First-principles data

WMoO6 (P21) (-3% uniaxial strain along [010]) was studied in PBE, where its E_strained − E_unstrained equals -0.395 meV/atom and its applied uniaxial stress (σ > 0 for tension) equals -0.443 GPa.

GaSc5Y2N8 (#123) (-1% biaxial strain in the (001) plane) was studied in SevenNet-l3i5 (machine-learned potential), where its E_strained − E_unstrained equals 2.865 meV/atom and its average in-plane stress (σ_xx + σ_yy)/2 (tensile > 0) equals -3.852 GPa.

Rh2CaO4 (#227) (+4.5% uniaxial strain along [111]) was studied in PBE (remark: doubtful), where its E_strained − E_unstrained equals 12.29 meV/atom.

Within PET-OMat-S (machine-learned potential), ilmenite nickel titanium trioxide (+1.2% biaxial strain in the (0001) plane) is found to have an E_strained − E_unstrained of 3.448 meV/atom and an average in-plane stress (σ_xx + σ_yy)/2 (tensile > 0) of 4.436 GPa.

Sn3S5Se (#156) (-1.5% biaxial strain in the (0001) plane) was studied in LDA, where its E_strained − E_unstrained equals 4.750 meV/atom and its average in-plane stress (σ_xx + σ_yy)/2 (tensile > 0) equals -2.376 GPa.

Within PET-OMAD-S (machine-learned potential), NbTaCu2S6 (#26) (+0.8% uniaxial strain along [010]) is found to have an E_strained − E_unstrained of 0.179 meV/atom and an applied uniaxial stress (σ > 0 for tension) of 0.376 GPa.

ordered Ta0.5Nb0.5P (#7) (+2% biaxial strain in the (001) plane) was studied in PET-OMat-S+D3(BJ) (machine-learned potential), where its E_strained − E_unstrained equals 15.43 meV/atom and its average in-plane stress (σ_xx + σ_yy)/2 (tensile > 0) equals 7.604 GPa.

Within r2SCAN, AgPtRu2 (#156) (-3% biaxial strain in the (0001) plane) (remark: doubtful) is found to have an E_strained − E_unstrained of 47.94 meV/atom.

Within PET-OMat-S (machine-learned potential), Pt2CuIn (P4/mmm) (-2% uniaxial strain along [100]) is found to have an E_strained − E_unstrained of 2.543 meV/atom and an applied uniaxial stress (σ > 0 for tension) of -2.479 GPa.

4H-germanium (#194) (-1.5% biaxial strain in the (0001) plane) was studied in PBE, where its E_strained − E_unstrained equals 5.223 meV/atom and its average in-plane stress (σ_xx + σ_yy)/2 (tensile > 0) equals -2.337 GPa.

Sn2Zn3Ag3 (#6) (-0.5% biaxial strain in the (010) plane) was studied in MACE-MPA-0 (machine-learned potential), where its E_strained − E_unstrained equals 0.119 meV/atom and its average in-plane stress (σ_xx + σ_yy)/2 (tensile > 0) equals -0.196 GPa.

Within PET-OMAD-S (machine-learned potential), a two-dimensional crystal of TiZrP2Cl2 (+1% biaxial strain in its plane) is found to have an E_strained − E_unstrained of 2.270 meV/atom and an avg. in-plane σ_2D (tension > 0) of 1.206 N/m.